Relaxed structures from a DFT study of Si(CH3)2(OC(CF3)(CHC(CF3)(O))) adsorbed on Cu(111)

They can include metastable forms and reference structures, such as a clean host or a free molecule. Learned potentials proposed many of the starting structures, and made any amorphous part.

A slab (C7Cu100F6H7O2Si), relaxed in rev-vdW-DF2 with the first 50 atoms held:
123
Lattice="12.7551 0 0 -6.3776 11.0463 0 0 0 25" pbc="T T F"
Cu 1.275 0.736 6
Cu 3.826 0.736 6
Cu 6.378 0.736 6
Cu 8.929 0.736 6
Cu 11.48 0.736 6
Cu 0 2.946 6
Cu 2.551 2.946 6
Cu 5.102 2.946 6
Cu 7.653 2.946 6
Cu 10.204 2.946 6
Cu -1.276 5.155 6
Cu 1.275 5.155 6
Cu 3.826 5.155 6
Cu 6.378 5.155 6
Cu 8.929 5.155 6
Cu -2.551 7.364 6
Cu 0 7.364 6
Cu 2.551 7.364 6
Cu 5.102 7.364 6
Cu 7.653 7.364 6
Cu -3.827 9.573 6
Cu -1.276 9.573 6
Cu 1.275 9.573 6
Cu 3.826 9.573 6
Cu 6.378 9.573 6
Cu 0 0 8.083
Cu 2.551 0 8.083
Cu 5.102 0 8.083
Cu 7.653 0 8.083
Cu 10.204 0 8.083
Cu -1.276 2.209 8.083
Cu 1.276 2.209 8.083
Cu 3.826 2.209 8.083
Cu 6.378 2.209 8.083
Cu 8.929 2.209 8.083
Cu -2.551 4.418 8.083
Cu 0 4.418 8.083
Cu 2.551 4.418 8.083
Cu 5.102 4.418 8.083
Cu 7.653 4.418 8.083
Cu -3.827 6.628 8.083
Cu -1.276 6.628 8.083
Cu 1.275 6.628 8.083
Cu 3.826 6.628 8.083
Cu 6.378 6.628 8.083
Cu -5.102 8.837 8.083
Cu -2.551 8.837 8.083
Cu 0 8.837 8.083
Cu 2.551 8.837 8.083
Cu 5.102 8.837 8.083
Cu -0.013 1.473 10.139
Cu 2.543 1.475 10.147
Cu 5.098 1.478 10.144
Cu 7.654 1.48 10.143
Cu 10.199 1.475 10.138
Cu 1.269 3.682 10.14
Cu 3.821 3.687 10.148
Cu 6.376 3.691 10.145
Cu 2.544 5.898 10.14
Cu 5.106 5.898 10.146
Cu -3.804 8.094 10.148
Cu 3.815 8.109 10.137
Cu 6.37 8.105 10.123
Cu -5.111 10.307 10.143
Cu 0.001 10.318 10.133
Cu 2.546 10.311 10.137
Cu -1.283 3.701 10.164
Cu 8.926 3.714 10.174
Cu -2.559 5.888 10.239
Cu -0.031 5.896 10.194
Cu 7.667 5.903 10.182
Cu -1.281 8.1 10.167
Cu 1.247 8.093 10.175
Cu -2.576 10.31 10.157
Cu 5.1 10.305 10.15
Cu 1.265 0.739 12.202
Cu 8.922 0.732 12.204
Cu 11.471 0.729 12.212
Cu 3.809 0.757 12.205
Cu 6.373 0.762 12.206
Cu 0.024 2.908 12.198
Cu 2.556 2.946 12.212
Cu 7.63 2.938 12.188
Cu 10.187 2.895 12.18
Cu 5.089 2.954 12.204
Cu 1.301 5.135 12.173
Cu 3.826 5.162 12.201
Cu 6.356 5.172 12.203
Cu 2.555 7.375 12.193
Cu 5.079 7.376 12.185
Cu 7.624 7.443 12.191
Cu 1.277 9.607 12.203
Cu 3.811 9.581 12.208
Cu 6.347 9.593 12.221
Cu -1.27 9.663 12.163
Cu -1.259 5.042 12.312
Cu 0.019 7.417 12.271
Cu -2.558 7.456 12.25
Cu -3.871 9.588 12.253
Cu 8.868 5.168 12.368
O -1.246 7.121 13.936
C 9.043 5.477 14.435
C -1.21 5.871 14.378
Si -4.692 8.171 14.439
C -2.324 5.016 14.472
H -2.138 4.005 14.842
F 1.156 6.058 14.825
F 8.256 3.258 14.936
O -3.857 6.776 14.891
H -2.602 9.505 14.916
H 5.725 7.386 14.971
F 6.804 4.902 15.075
H -4.071 10.504 15.146
C 8.113 4.578 15.245
H 5.891 9.152 15.161
C -0.009 5.509 15.256
C 6.397 8.185 15.317
C -3.643 9.499 15.27
F 0.182 4.171 15.36
H -3.631 9.257 16.347
H 6.573 8.051 16.398
F -0.217 5.987 16.509
F 8.361 4.686 16.578

A slab (C7Cu100F6H7O2Si), relaxed in rev-vdW-DF2 with the first 50 atoms held:
123
Lattice="12.7551 0 0 -6.3776 11.0463 0 0 0 25" pbc="T T F"
Cu 1.275 0.736 6
Cu 3.826 0.736 6
Cu 6.378 0.736 6
Cu 8.929 0.736 6
Cu 11.48 0.736 6
Cu 0 2.946 6
Cu 2.551 2.946 6
Cu 5.102 2.946 6
Cu 7.653 2.946 6
Cu 10.204 2.946 6
Cu -1.276 5.155 6
Cu 1.275 5.155 6
Cu 3.826 5.155 6
Cu 6.378 5.155 6
Cu 8.929 5.155 6
Cu -2.551 7.364 6
Cu 0 7.364 6
Cu 2.551 7.364 6
Cu 5.102 7.364 6
Cu 7.653 7.364 6
Cu -3.827 9.573 6
Cu -1.276 9.573 6
Cu 1.275 9.573 6
Cu 3.826 9.573 6
Cu 6.378 9.573 6
Cu 0 0 8.083
Cu 2.551 0 8.083
Cu 5.102 0 8.083
Cu 7.653 0 8.083
Cu 10.204 0 8.083
Cu -1.276 2.209 8.083
Cu 1.276 2.209 8.083
Cu 3.826 2.209 8.083
Cu 6.378 2.209 8.083
Cu 8.929 2.209 8.083
Cu -2.551 4.418 8.083
Cu 0 4.418 8.083
Cu 2.551 4.418 8.083
Cu 5.102 4.418 8.083
Cu 7.653 4.418 8.083
Cu -3.827 6.628 8.083
Cu -1.276 6.628 8.083
Cu 1.275 6.628 8.083
Cu 3.826 6.628 8.083
Cu 6.378 6.628 8.083
Cu -5.102 8.837 8.083
Cu -2.551 8.837 8.083
Cu 0 8.837 8.083
Cu 2.551 8.837 8.083
Cu 5.102 8.837 8.083
Cu 2.543 1.472 10.146
Cu 5.094 1.475 10.142
Cu 7.649 1.476 10.143
Cu 10.204 1.475 10.14
Cu -1.267 3.689 10.148
Cu 1.275 3.677 10.116
Cu 3.819 3.679 10.141
Cu 8.923 3.684 10.141
Cu 5.099 5.893 10.141
Cu 7.65 5.894 10.148
Cu -3.824 8.104 10.148
Cu 6.374 8.108 10.144
Cu -5.114 10.318 10.138
Cu -2.553 10.309 10.145
Cu -0.001 1.493 10.159
Cu 6.373 3.683 10.15
Cu -2.543 5.891 10.16
Cu -0.001 5.92 10.192
Cu 2.536 5.888 10.158
Cu -1.257 8.092 10.19
Cu 1.253 8.097 10.189
Cu 3.815 8.107 10.158
Cu 0.007 10.306 10.165
Cu 2.545 10.294 10.173
Cu 5.082 10.304 10.169
Cu 1.269 0.745 12.212
Cu 3.812 0.749 12.213
Cu 6.357 0.775 12.204
Cu 8.925 0.778 12.186
Cu 11.488 0.768 12.199
Cu 2.557 2.928 12.202
Cu 5.098 2.948 12.212
Cu 10.19 2.95 12.193
Cu 7.644 2.957 12.215
Cu -1.302 5.133 12.224
Cu 1.269 5.082 12.214
Cu 3.848 5.131 12.192
Cu 8.913 5.149 12.204
Cu 6.379 5.152 12.216
Cu 2.545 7.263 12.175
Cu 5.13 7.347 12.185
Cu -2.587 7.364 12.193
Cu 7.643 7.366 12.206
Cu -3.848 9.591 12.194
Cu -1.317 9.606 12.201
Cu 1.187 9.637 12.238
Cu 6.391 9.582 12.213
Cu 0.014 2.972 12.264
Cu 3.895 9.621 12.26
Cu -0.039 7.367 12.454
O 2.464 8.763 13.588
Si 0.526 4.428 14.455
C -0.043 7.181 14.529
F -2.431 7.555 14.726
O -0.357 5.815 14.831
C 2.26 8.292 14.835
F -1.104 9.293 14.948
H -1.558 3.107 14.969
H 2.902 5.179 14.956
H -0.098 2.091 15.137
H 2.671 3.425 15.174
C -1.199 7.953 15.175
C -0.509 3.099 15.298
C 2.204 4.413 15.321
C 1.201 7.586 15.269
F 4.562 7.938 15.283
C 3.442 8.576 15.741
F 3.734 9.902 15.761
H 1.231 7.258 16.312
H -0.484 3.315 16.38
H 2.044 4.567 16.402
F -1.244 7.794 16.524
F 3.25 8.178 17.014

A slab (C7Cu100F6H7O2Si), relaxed in rev-vdW-DF2 with the first 50 atoms held:
123
Lattice="12.7551 0 0 -6.3776 11.0463 0 0 0 25" pbc="T T F"
Cu 1.275 0.736 6
Cu 3.826 0.736 6
Cu 6.378 0.736 6
Cu 8.929 0.736 6
Cu 11.48 0.736 6
Cu 0 2.946 6
Cu 2.551 2.946 6
Cu 5.102 2.946 6
Cu 7.653 2.946 6
Cu 10.204 2.946 6
Cu -1.276 5.155 6
Cu 1.275 5.155 6
Cu 3.826 5.155 6
Cu 6.378 5.155 6
Cu 8.929 5.155 6
Cu -2.551 7.364 6
Cu 0 7.364 6
Cu 2.551 7.364 6
Cu 5.102 7.364 6
Cu 7.653 7.364 6
Cu -3.827 9.573 6
Cu -1.276 9.573 6
Cu 1.275 9.573 6
Cu 3.826 9.573 6
Cu 6.378 9.573 6
Cu 0 0 8.083
Cu 2.551 0 8.083
Cu 5.102 0 8.083
Cu 7.653 0 8.083
Cu 10.204 0 8.083
Cu -1.276 2.209 8.083
Cu 1.276 2.209 8.083
Cu 3.826 2.209 8.083
Cu 6.378 2.209 8.083
Cu 8.929 2.209 8.083
Cu -2.551 4.418 8.083
Cu 0 4.418 8.083
Cu 2.551 4.418 8.083
Cu 5.102 4.418 8.083
Cu 7.653 4.418 8.083
Cu -3.827 6.628 8.083
Cu -1.276 6.628 8.083
Cu 1.275 6.628 8.083
Cu 3.826 6.628 8.083
Cu 6.378 6.628 8.083
Cu -5.102 8.837 8.083
Cu -2.551 8.837 8.083
Cu 0 8.837 8.083
Cu 2.551 8.837 8.083
Cu 5.102 8.837 8.083
Cu -0.003 1.476 10.137
Cu 2.538 1.478 10.138
Cu 5.099 1.466 10.146
Cu 7.645 1.47 10.145
Cu 10.199 1.468 10.143
Cu -1.282 3.677 10.134
Cu 3.818 3.685 10.139
Cu 6.371 3.685 10.147
Cu 8.922 3.683 10.144
Cu 5.1 5.897 10.14
Cu 7.647 5.897 10.147
Cu -3.828 8.11 10.143
Cu -1.258 8.085 10.149
Cu 6.372 8.112 10.139
Cu -2.559 10.314 10.122
Cu 5.099 10.313 10.137
Cu 1.268 3.711 10.174
Cu -2.563 5.912 10.157
Cu -0.002 5.897 10.167
Cu 2.532 5.916 10.195
Cu 1.275 8.109 10.24
Cu 3.807 8.097 10.165
Cu -5.098 10.314 10.15
Cu -0.002 10.292 10.181
Cu 2.523 10.296 10.173
Cu 1.262 0.746 12.208
Cu 6.354 0.747 12.204
Cu 11.481 0.745 12.203
Cu 3.806 0.75 12.185
Cu 8.925 0.76 12.187
Cu -0.028 2.927 12.203
Cu 2.544 2.937 12.193
Cu 5.096 2.943 12.201
Cu 10.18 2.937 12.206
Cu 7.64 2.953 12.204
Cu -1.35 5.106 12.163
Cu 3.857 5.143 12.173
Cu 6.38 5.15 12.212
Cu 8.902 5.16 12.205
Cu 5.148 7.362 12.198
Cu 7.646 7.372 12.203
Cu -3.857 9.59 12.222
Cu -1.358 9.56 12.191
Cu 3.864 9.614 12.179
Cu 6.381 9.584 12.212
Cu 1.239 5.112 12.27
Cu -0.083 7.326 12.252
Cu -2.586 7.394 12.25
Cu 2.66 7.407 12.317
Cu 1.239 9.621 12.366
O 0.853 6.348 13.937
C 1.958 6.928 14.383
Si -1.746 8.856 14.446
C 1.083 9.306 14.429
C 2.164 8.317 14.471
F 2.948 4.772 14.83
H 3.135 8.647 14.849
F 9.014 0.03 14.931
H -1.906 6.381 14.92
O -0.12 8.798 14.89
H 4.183 0.237 14.975
F 6.872 0.492 15.082
H -3.488 7.188 15.153
H -3.652 10.277 15.184
C 1.416 10.553 15.244
C 2.86 6.056 15.26
C -2.401 7.296 15.275
C -2.56 10.308 15.327
F 4.122 6.541 15.363
H -2.182 7.402 16.353
H -2.345 10.222 16.407
F 2.342 6.006 16.514
F 1.45 10.278 16.575

A slab (C7Cu100F6H7O2Si), relaxed in rev-vdW-DF2 with the first 50 atoms held:
123
Lattice="12.7551 0 0 -6.3776 11.0463 0 0 0 25" pbc="T T F"
Cu 1.275 0.736 6
Cu 3.826 0.736 6
Cu 6.378 0.736 6
Cu 8.929 0.736 6
Cu 11.48 0.736 6
Cu 0 2.946 6
Cu 2.551 2.946 6
Cu 5.102 2.946 6
Cu 7.653 2.946 6
Cu 10.204 2.946 6
Cu -1.276 5.155 6
Cu 1.275 5.155 6
Cu 3.826 5.155 6
Cu 6.378 5.155 6
Cu 8.929 5.155 6
Cu -2.551 7.364 6
Cu 0 7.364 6
Cu 2.551 7.364 6
Cu 5.102 7.364 6
Cu 7.653 7.364 6
Cu -3.827 9.573 6
Cu -1.276 9.573 6
Cu 1.275 9.573 6
Cu 3.826 9.573 6
Cu 6.378 9.573 6
Cu 0 0 8.083
Cu 2.551 0 8.083
Cu 5.102 0 8.083
Cu 7.653 0 8.083
Cu 10.204 0 8.083
Cu -1.276 2.209 8.083
Cu 1.276 2.209 8.083
Cu 3.826 2.209 8.083
Cu 6.378 2.209 8.083
Cu 8.929 2.209 8.083
Cu -2.551 4.418 8.083
Cu 0 4.418 8.083
Cu 2.551 4.418 8.083
Cu 5.102 4.418 8.083
Cu 7.653 4.418 8.083
Cu -3.827 6.628 8.083
Cu -1.276 6.628 8.083
Cu 1.275 6.628 8.083
Cu 3.826 6.628 8.083
Cu 6.378 6.628 8.083
Cu -5.102 8.837 8.083
Cu -2.551 8.837 8.083
Cu 0 8.837 8.083
Cu 2.551 8.837 8.083
Cu 5.102 8.837 8.083
Cu 2.549 1.479 10.14
Cu 5.096 1.479 10.147
Cu 3.821 3.693 10.139
Cu 6.376 3.692 10.143
Cu 8.946 3.667 10.148
Cu 2.548 5.895 10.137
Cu 7.645 5.896 10.123
Cu -3.83 8.094 10.146
Cu -1.284 8.098 10.145
Cu 1.271 8.096 10.143
Cu 3.824 8.105 10.137
Cu 6.365 8.106 10.137
Cu -5.111 10.313 10.139
Cu -2.558 10.313 10.147
Cu -0.007 10.311 10.144
Cu 2.545 10.305 10.134
Cu -0.019 1.498 10.195
Cu 7.641 1.494 10.157
Cu 10.202 1.478 10.167
Cu -1.276 3.691 10.239
Cu 1.256 3.679 10.165
Cu -2.554 5.874 10.181
Cu -0.028 5.878 10.173
Cu 5.106 5.896 10.15
Cu 5.094 10.339 10.175
Cu 1.306 0.725 12.173
Cu 3.829 0.732 12.212
Cu 6.352 0.742 12.205
Cu 8.855 0.688 12.164
Cu 2.597 2.944 12.198
Cu 5.095 2.954 12.203
Cu 8.846 5.142 12.191
Cu 1.312 5.196 12.179
Cu 3.83 5.166 12.212
Cu 6.347 5.172 12.222
Cu -2.575 7.375 12.203
Cu -0.004 7.389 12.187
Cu 2.552 7.373 12.204
Cu 5.088 7.375 12.208
Cu 7.632 7.379 12.185
Cu -3.832 9.571 12.201
Cu -1.289 9.581 12.204
Cu 1.251 9.565 12.206
Cu 3.798 9.556 12.203
Cu 6.371 9.565 12.193
Cu 11.444 0.694 12.271
Cu 10.122 2.908 12.252
Cu 0.108 2.989 12.315
Cu 7.618 2.976 12.251
Cu -1.314 5.202 12.366
O 11.064 1.933 13.937
C -0.588 2.519 14.381
Si 8.45 4.423 14.443
C -1.478 4.891 14.43
C -0.391 3.91 14.471
F 0.416 0.37 14.829
H 0.578 4.246 14.846
H 8.311 1.948 14.922
O 10.077 4.374 14.889
F 0.062 6.671 14.933
H 7.989 6.847 14.972
H 6.72 2.74 15.149
F -2.083 7.119 15.081
H 6.536 5.833 15.181
C -1.155 6.141 15.244
C 0.32 1.654 15.259
C 7.807 2.859 15.274
C 7.628 5.871 15.325
F 1.579 2.147 15.36
H 8.021 2.969 16.352
H 7.844 5.786 16.404
F -0.196 1.601 16.513
F -1.121 5.867 16.575
